First-principles data

Ti<sub>2</sub>CN (001) surface (Pmmn), 6.0 Å thick | DFT-PBEsol | surface energy: 4.1 J/m²
PtPdSi (I-4m2), (100) surface, 8.0 Å film | PET-OMAD-S (machine-learned potential) (remark: doubtful) | surface energy: 1.5 J/m²